Crystal, Symmetry, System, Functional, Remark, Result
theta-alumina, -, "oxygen-site nitrogen, O site with 3 Al ligands, mean bond length 1.79 Å, net spin moment 1 μB when the charge is 0 and 0 μB when it is -1, metastable geometry at charge -1", HSE06, "such barriers missed their lab check, and real ones can be far lower", classical capture barrier from the configuration-coordinate curves (electron capture at charge 0) 0.73 eV; Marcus capture barrier (electron capture at charge 0) 0.76 eV; classical capture barrier from the configuration-coordinate curves (hole capture at charge -1) 0.84 eV; Marcus capture barrier (hole capture at charge -1) 0.73 eV
InGaZnO4, P2/m, "Mg on Zn's site next to a vacancy of In, with its cations ordered, on the In site with 6 O neighbours at a mean 2.19 Å, net spin 1 μB at charge -2 and 0 μB at charge -3", DD-r2SCAN, "the same atoms are lower as another defect; the pair isn't bound at some charges; from an extrapolated curve; such barriers missed their lab check, and real ones can be far lower", classical capture barrier from the configuration-coordinate curves (hole capture at charge -3) 0.22 eV